Calculated properties

We ran optB88-vdW on As substituting for P (As<sub>P</sub>) in antifluorite Ir<sub>2</sub>P (1 in 8) and found that its D(E) averaged from about 0.4 eV below to about 0.4 eV above E<sub>F</sub> is 0.338 states/eV per atom.
We ran SCAN on Ru<sub>4</sub>PdNi<sub>3</sub>Si<sub>4</sub> (space group Pm) and found that its D(E) averaged from about 0.4 eV below to about 0.4 eV above E<sub>F</sub> is 0.664 states/eV per atom.
We ran PBEsol on a neutral interstitial C atom (C<sub>i</sub>) in WN (space group P6<sub>3</sub>mc) (36-atom cell) and found that its D(E) averaged from about 0.4 eV below to about 0.4 eV above E<sub>F</sub> is 0.533 states/eV per atom.
When PdNiGe (space group Pmn2<sub>1</sub>) is calculated with PBEsol, the D(E) averaged from about 0.4 eV below to about 0.4 eV above E<sub>F</sub> is 0.383 states/eV per atom, the shear modulus (VRH average) is 35.48 GPa and the Young's modulus (Voigt–Reuss–Hill average) is 99.58 GPa.
When a neutral vacancy on the Si sublattice (V<sub>Si</sub>) (next to 1 C) in Ge<sub>3</sub>Si<sub>2</sub>C (space group Cm) (36-atom cell) is calculated with PBEsol, the D(E) averaged from about 0.4 eV below to about 0.4 eV above E<sub>F</sub> is 0.199 states/eV per atom.
We ran PBEsol on the (100) surface of VO<sub>2</sub>(B) (space group C2/m) (17.2 Å film) and found that its D(E) averaged from about 0.4 eV below to about 0.4 eV above E<sub>F</sub> is 0.404 states/eV per atom, its spin polarization near E<sub>F</sub> is 84.96 % and its highest spin moment of any atom is 1.374 μB.
We ran LAK on Bi substituting for Sn (Bi<sub>Sn</sub>) (site 2 of 6) in AuCuSn<sub>2</sub> (space group P3m1) (16.7% Bi) (remark: doubtful) and found that its D(E) averaged from about 0.4 eV below to about 0.4 eV above E<sub>F</sub> is 0.380 states/eV per atom.
When MoW<sub>5</sub>C<sub>3</sub>Si<sub>3</sub> (space group P31m) is calculated with SCAN, the D(E) averaged from about 0.4 eV below to about 0.4 eV above E<sub>F</sub> is 0.375 states/eV per atom.
We ran PBEsol on In substituting for Si (In<sub>Si</sub>) in NbSiAs (space group P4/nmm) (1 in 8) and found that its D(E) averaged from about 0.4 eV below to about 0.4 eV above E<sub>F</sub> is 0.262 states/eV per atom.
We ran PBEsol on a neutral interstitial N atom (N<sub>i</sub>) in Ag (space group Fm-3m) (27-atom cell) (remark: doubtful) and found that its D(E) averaged from about 0.4 eV below to about 0.4 eV above E<sub>F</sub> is 0.316 states/eV per atom.
We ran PBE on a neutral Al vacancy (site 4 of 7) in Al13Os4 (space group P-1) (34-atom cell) and found that its D(E) averaged from about 0.4 eV below to about 0.4 eV above E<sub>F</sub> is 0.326 states/eV per atom.
We ran PBEsol on Al<sub>2</sub>Cu (space group Cmcm) and found that its D(E) averaged from about 0.4 eV below to about 0.4 eV above E<sub>F</sub> is 0.340 states/eV per atom.
When a neutral vacancy on the Nb sublattice (V<sub>Nb</sub>) in Ta<sub>2</sub>NbC<sub>3</sub> (space group P-3m1) (24-atom cell) is calculated with PBE, the D(E) averaged from about 0.4 eV below to about 0.4 eV above E<sub>F</sub> is 0.277 states/eV per atom.
We ran LDA on Li substituting for Cu in NiCuAl3 (space group P-3m1) (1 in 6) and found that its D(E) averaged from about 0.4 eV below to about 0.4 eV above E<sub>F</sub> is 0.208 states/eV per atom.
When a neutral vacancy on the Ni sublattice (V<sub>Ni</sub>) in tetrataenite (NiFe) (32-atom cell) is calculated with r2SCAN+rVV10, the D(E) averaged from about 0.4 eV below to about 0.4 eV above E<sub>F</sub> is 0.599 states/eV per atom, the spin polarization near E<sub>F</sub> is -57.52 %, the cell spin magnetic moment is 55.63 μB and the highest spin moment of any atom is 2.938 μB.
We ran PBEsol on gamma-Nb4N3 (space group I4/mmm) and found that its D(E) averaged from about 0.4 eV below to about 0.4 eV above E<sub>F</sub> is 0.393 states/eV per atom.
When Co substituting for Ni (Co<sub>Ni</sub>) in ScNi<sub>2</sub>Si<sub>2</sub> (space group I4/mmm) (25% Co) is calculated with WC, the D(E) averaged from about 0.4 eV below to about 0.4 eV above E<sub>F</sub> is 0.663 states/eV per atom, the spin polarization near E<sub>F</sub> is 0.13 %, the cell spin magnetic moment is 0.844 μB and the highest spin moment of any atom is 0.498 μB.
We ran WC on a 2D sheet of FeS and found that its D(E) averaged from about 0.4 eV below to about 0.4 eV above E<sub>F</sub> is 0.577 states/eV per atom.
When CsRbAg2F6 (space group I422) is calculated with AM05, the D(E) averaged from about 0.4 eV below to about 0.4 eV above E<sub>F</sub> is 0.257 states/eV per atom.
We ran r²SCAN on Ti substituting for Ca in 6R-CaSi2 (space group R-3m) (1 in 8) (remark: doubtful: the cell isn't fully relaxed) and found that its D(E) averaged from about 0.4 eV below to about 0.4 eV above E<sub>F</sub> is 0.196 states/eV per atom, its spin polarization near E<sub>F</sub> is 26.34 %, its cell spin magnetic moment is 1.758 μB and its highest spin moment of any atom is 1.322 μB.
When F substituting for O (F<sub>O</sub>) in a sheet of SnO (25% F) is calculated with PBEsol, the D(E) averaged from about 0.4 eV below to about 0.4 eV above E<sub>F</sub> is 0.401 states/eV per atom.
When TaNbO<sub>4</sub> (space group Pmmm) is calculated with PBE, the D(E) averaged from about 0.4 eV below to about 0.4 eV above E<sub>F</sub> is 0.417 states/eV per atom.
We ran r²SCAN on P substituting for N (P<sub>N</sub>) in ScTaN<sub>2</sub> (space group P6<sub>3</sub>/mmc) (1 in 16) and found that its D(E) averaged from about 0.4 eV below to about 0.4 eV above E<sub>F</sub> is 0.044 states/eV per atom.
When vanadium substituting for Zr (next to 6 N) in HfZr<sub>2</sub>CN<sub>2</sub> (space group P3m1) (1 in 8) is calculated with PBEsol (remark: doubtful: the run may have ended in a false, metastable or unconverged electronic or spin state), the D(E) averaged from about 0.4 eV below to about 0.4 eV above E<sub>F</sub> is 0.333 states/eV per atom, the cell spin magnetic moment is 0.000 μB and the highest spin moment of any atom is 0.000 μB.